Simulation summary

Crystal, Space group, Case, Functional, Remark, Result
Si–O bond cleavage in Si(OH)2F-OSi(OH)3 (a cluster model of SiO2) by HF2⁻ in aqueous solution, -, "2 additional explicit water molecules, 1 M etchant, associative pathway, not the lowest path found", ωB97M-V/C-PCM//B3LYP-D4, this method missed its lab check, Gibbs free energy barrier at 25 °C (largest rise from the reactants or any preceding minimum) 45.4 kJ mol⁻¹
bare GaN(10-10), -, "ordered monolayer of the phosphonic acid C12H11O3P (R-PO(OH)2 → RPO3H* + H*, R = biphenyl-4-yl, H* on a surface anion), 4.06 molecules per nm², 2 per cell", rev-vdW-DF2, "this kind of calculation missed its lab check; such changes were mostly too negative; protons moved, so the layer isn't quite the equation's product", WF shift vs. uncoated substrate (flat-band vacuum-level step) 0.10 eV
wurtzite AlN with Be on 8.33% of the cation sites and Ti on 8.33% of the cation sites, -, "stress-free, one quasi-random Al40Be4Ti4N48 cell, lowest unconstrained path found for polarization reversal in 48 formula units", HSE06 on r²SCAN+rVV10 geometries, not checked against measurements, ferroelectric switching barrier 71.8 meV per formula unit
the gas-phase protolysis Pt(CH3)3Cp + N2H4 → Pt(NH2NH)(CH3)2Cp + CH4, -, -, transition-state theory with Eckart tunneling on PBE0-D3(BJ)//ωB97X-D3(BJ), the same calculation in ωB97M-V missed its lab check on rates, "log10 k at 100 °C (high-pressure limit, k in cm³ molecule⁻¹ s⁻¹) -37.2; log10 k at 200 °C (high-pressure limit, k in cm³ molecule⁻¹ s⁻¹) -32.7; log10 k at 300 °C (high-pressure limit, k in cm³ molecule⁻¹ s⁻¹) -29.6; log10 k at 400 °C (high-pressure limit, k in cm³ molecule⁻¹ s⁻¹) -27.3"
clean Pd(111), -, "reaction ZnEt2 → ZnEt* + Et* (dissociative adsorption), slab model with a 1.05 nm² lateral cell", rev-vdW-DF2//r²SCAN+rVV10, not checked against measurements; its electronic state is in doubt, "reaction energy ΔE, separated reactants → product -2.16 eV; E(product, best site found) − E(separated reactants) -2.42 eV"
In-Zn-O in the amorphous phase (In:Zn at. ratio 1:5), -, "Zn atom (bonded to 4 O and 1 H; to 4 O without the defect; 1.78 Å from the defect) at an O vacancy with one H 2.7 Å away (charge -1; as H on metal; the missing O was bonded to 4 Zn; the metals nearest to the vacant site are Zn at 1.6 Å, Zn at 1.7 Å, Zn at 1.7 Å, Zn at 2.8 Å and Zn at 3.1 Å)", r2SCAN, "not checked against measurements; a learned potential made the glass; metals trap two of the electrons, and in HSE06 such forms are almost never as stable as charge +1; without the cell's charged background, about 0.2 eV higher per unit of positive charge; with the core hole its sign may differ", initial-state contribution to the Zn 1s binding energy shift from the average over Zn atoms in the defect-free film 0.08 eV; defect-induced initial-state shift in the Zn 1s binding energy of the same atom -0.20 eV
3C-SiC, F-43m, "Al on Si's site next to interstitial H, 3C polytype, charge 0, Cs symmetry, local vibrational mode: the 2nd highest of 3, a bend or wag of H across its bond to C", HSE06 at r²SCAN's lattice, -, ν_harm 1457 cm-1
(001)-oriented polar orthorhombic Hf0.5Zr0.5O2 film (space group Pca2_1) between two short-circuited RuAl(110) electrodes, -, "8 cation planes thick, ordered alloy, CsCl-type RuAl strained to fit the film, abrupt single-domain model, polarization counted from cubic fluorite, with 1 O removed for each outermost cation at its top interface, at the top electrode", r²SCAN+rVV10, this method missed its lab check; includes any change in the interface's bonding, Φn(P away from electrode) − Φn(P toward electrode) 1.16 eV; λ_eff 0.105 Å
amorphous In-Zn oxide (In:Zn = 1:3), -, "O atom (of a hydroxyl; neighbours Zn at 1.99 Å (which has 4 O), Zn at 1.99 Å (4 O), Zn at 1.99 Å (4 O); H at 1.033 Å; 1.03 Å from the defect) at interstitial H (charge +1; as a hydroxyl; nearest metals Zn at 2.4 Å, Zn at 2.4 Å, Zn at 2.5 Å, Zn at 2.5 Å and In at 3.0 Å)", r²SCAN with a full core hole, such values missed their lab check; a learned potential made the glass; includes a lasting rearrangement of the glass, O K-edge NEXAFS onset shift referenced to the same atom without the defect 1.32 eV; centre-of-gravity shift of the O K-edge absorption spectrum with respect to the same atom in the defect-free cell 1.27 eV
α-Al2O3, "R-3c, #167", "pair made of C at the Al position and Zn at the Al position, charge +2, spin 1, about C1 symmetry, nucleus: C with 3 O at 1.28 to 1.30 Å, part of the defect, 2.81 Å from the atom with the most spin", r²SCAN on HSE06 geometries, -, net unpaired spin inside the atomic Voronoi polyhedron 0.000 electrons
amorphous InGaZnO4 of low density (5.24 g/cm³), -, "Ga atom (bonded to 4 O; 3.46 Å from the defect) at an O vacancy (charge +2; the missing O was bonded to 1 In, 1 Ga and 1 Zn; nearest metals Zn at 1.8 Å, In at 2.3 Å, Ga at 2.5 Å, Ga at 3.5 Å and In at 4.0 Å)", r2SCAN, "not checked against measurements; a learned potential made the glass; includes a lasting rearrangement of the glass; without the cell's charged background, about 0.2 eV higher per unit of positive charge; with the core hole its sign may differ", initial-state contribution to the Ga 1s binding energy shift from the average over Ga atoms in the defect-free film -0.32 eV; defect-induced initial-state shift in the Ga 1s binding energy of the same atom -0.10 eV
"InMe3 adsorbed on hydroxylated MgO(111), with 13.1 bridging OH per nm²", -, "coverage 1.09 per nm², intact", r²SCAN+rVV10, -, surface deformation energy 0.46 eV; adsorbate contribution to the deformation energy 0.35 eV; E_int between the deformed adsorbate and surface -1.98 eV; adsorption energy contribution from nonlocal vdW correlation -0.38 eV